DFT results

encounter complex in the gas-phase protolytic reaction of Nb(CH3)3Cl2 with N2H4 yielding Nb(NH2NH)(CH3)3Cl and HCl, multiplicity = 1 / ωB97X-D3(BJ) / entropy with respect to the infinitely separated reactants (298 K, 1 bar) -194.0 J/(mol K) / Hirshfeld fragment charge (first reactant) -0.38 e
unsupported (100) nanosheet comprising 6 cationic layers of orthorhombic Pca21-Hf0.5Zr0.5O2, polar axis c, Hf and Zr in alternate planes, 1×2 cell, bare, doped with 1 Ce for Hf per 51 Å² cell, dopants in the middle layers / r2SCAN+rVV10 (remark: not checked against measurements) / solution energy per Ce from fluorite-type (C1) CeO2, precipitating monoclinic HfO2 0.623 eV per Ce
rhombohedral LaAlO3 in R-3c, complex of a Hf-for-Al substitution and a H interstitial defect (Hf_Al–H_i), charge +1, C1 symmetry, atom: the defect's H, with 1 O, 1 Hf and 2 La as neighbours / r2SCAN (remark: may depend on the cell's size and k-points) / ωE (stiffest axis, all other atoms clamped) 1111 cm^-1 / second-highest vibrational wavenumber from the single-atom partial Hessian (all other atoms frozen) 1034 cm^-1 / single-atom vibrational frequency in the softest direction with all other atoms frozen 784 cm^-1
wurtzite GaN in P6_3mc, complex of a Mn-for-Ga substitution and a native N interstitial (Mn_Ga–N_i), minimum-energy configuration at every charge state / HSE06 (remark: not checked against measurements) / CTL (0/-1) referenced to the valence band edge, cell volume changed hydrostatically by -1.5% 2.368 eV / CTL (0/-1) referenced to the valence band edge, cell volume changed hydrostatically by +1.5% 2.387 eV / defect level E(0/-1) − Ev, (001) biaxial strain of -2% 2.276 eV / defect level E(0/-1) − Ev, (001) biaxial strain of +2% 2.366 eV / thermodynamic transition level (0/-1) relative to the valence band maximum, uniaxial stress along [100] giving -1% strain, energetically preferred orientation 2.385 eV / thermodynamic transition level (0/-1) relative to the valence band maximum, uniaxial stress along [100] giving +1% strain, energetically preferred orientation 2.374 eV
α-quartz GeO2, Pb-for-Ge substitution (Pb_Ge), under the most favourable growth conditions for the dopant, Δμ_Pb = -1.85 eV and Δμ_Ge = -3.08 eV relative to the elemental phases / r2SCAN with HSE06 band edges (remark: not converged with the cell's size; not checked against measurements) / formation energy (charge +2, Fermi level at VBM) 1.42 eV / formation energy (charge 0, Fermi level at VBM) 2.38 eV / formation energy (charge -1, Fermi level at VBM) 6.76 eV / formation energy (charge -2, Fermi level at VBM) 10.70 eV / formation energy for EF in the middle of the band gap 2.38 eV
α-AlF3(11-20), ligand transfer F* + AlCl(CH3)2 → CH3* + AlFCl(CH3), which hands CH3 to a top Al atom (originally bonded to 5 F), 1.39 nm² surface cell / transition-state theory on r2SCAN+rVV10 (remark: this method missed its lab check on barriers; a higher saddle may lie on the way; a lower path may exist; the products lie above the transition state) / common logarithm of the elementary-step rate constant in s⁻¹ at 150 °C, referenced to the adsorbed state 7.8 / common logarithm of the elementary-step rate constant in s⁻¹ at 250 °C, referenced to the adsorbed state 8.8 / common logarithm of the elementary-step rate constant in s⁻¹ at 350 °C, referenced to the adsorbed state 9.5
bare Ir(111), ordered monolayer of the alcohol C8H18O (R-OH → RO* + ½ H2, R = octyl), 3.93 molecules per nm², 1 per cell / optB88-vdW on rev-vdW-DF2 geometries (remark: not checked against measurements; noisy by about 0.05 eV) / surface work function prior to functionalisation 5.77 eV
gaseous MoO(C2H5)Cl2 / ωB97X-D3(BJ) / magnitude of the dipole moment 1.42 D
amorphous In-Zn-O with In:Zn = 2:1, nearest metal to an H on metal at two interstitial H from a split H2 (charge 0) / r2SCAN (remark: such values missed their lab check; a learned potential made the glass) / average absolute value of e²qQ/h (C_Q) for ⁶⁷Zn at 4 such sites occupied by zinc 18.1 MHz / lowest absolute value of C_Q(⁶⁷Zn) across 4 Zn-occupied sites 14.9 MHz / maximum absolute nuclear quadrupole coupling constant C_Q of zinc-67 among 4 sites where that atom is zinc 21.9 MHz / 1σ spread in the magnitude of C_Q(⁶⁷Zn) across 4 Zn sites 3.5 MHz
the reaction MoH2(Cp)* → MoH2* + (Cp)* on Si-terminated Mo5Si3(110) / r2SCAN+rVV10//rev-vdW-DF2 (remark: this method puts whole depositions too far uphill) / ΔE_rxn (species adsorbed separately) 2.28 eV
Ti/C co-substituted zinc-blende Al0.75Sc0.25N with cation-site Ti and anion-site C fractions of 8.33% and 8.33% respectively, 0 GPa, Al32Sc12Ti4C4N44 quasirandom supercell, single configuration / PBEsol (remark: not checked against measurements) / energy referenced to the wurtzite polymorph 113.6 meV per formula unit
cubic SrTiO3 (Pm-3m) with Ce on 12.5% of the Ti sites (2.1×10²¹ cm⁻³), periodic array of neutral dopants, at the undoped r2SCAN lattice, no spin-orbit coupling / TASK on r2SCAN geometries (remark: not checked against measurements; forms that distort the whole host were lower) / calculated center of gravity of the in-gap impurity band relative to the valence-band maximum 0.06 eV / calculated lowest energy of the dopant-induced band in the gap, referenced to the top of the valence band -0.40 eV / calculated E_max(in-gap impurity band) − Ev 0.19 eV / occupied fraction of the impurity-derived gap states 100 % / Ce character of the in-gap impurity band 12 % / weight of the in-gap impurity band on the neighbors of Ce 46 %